Formula, Space group, Case, Functional, Remark, Result
GaInO3(11-20), #161, 7.9 Å film, HSE06@PBE, -, EA 5.26 eV
tin, #74, -, PBE, -, N(E) within ~0.2 eV of EF 0.493 states/eV per atom; mean Fermi velocity ⟨vF⟩ 12.39 10⁵ m/s
GeSi3C6, #8, -, r2SCAN, -, N(E) within ~0.4 eV of EF 0.112 states/eV per atom
AuAg3(11-20), #166, 7.2 Å film, PBEsol, doubtful, N(E) within ~0.2 eV of EF 0.332 states/eV per atom